Simulation summary

* ZrTi5Ga2O2 (space group Amm2): PBEsol DOS within ~0.2 eV of EF 0.604 states/eV per atom, modulus of rigidity (Hill average) 77.59 GPa, VRH Young's modulus 200.7 GPa, Poisson's ratio (Voigt–Reuss–Hill average) 0.294, polycrystalline P-wave velocity 6.613 km s⁻¹, transverse sound velocity vt of the polycrystalline aggregate 3.574 km s⁻¹